According to rev-vdW-DF2, the band of the Si-O stretch of OH bonded to Si (mixed with the motion of the slab's own bonds; the lower in wavenumber of 2 such; 2 modes per cell) at the reacting site after the step O-H* + O-HfBr3* → (O)2HfBr2* + HBr (earlier: HfBr4 binds at O-H and loses Br as HBr) on a-SiO$_{2}$ terminated by OH at an areal density of 4.1 nm⁻² (supercell cross-section 1.5 nm²) (remark: not checked against measurements; one small patch, and a learned potential made the glass; the product may have lower forms) has an infrared intensity I$_{⊥}$ (per cell, field perpendicular to the surface plane) of 9.9 km/mol.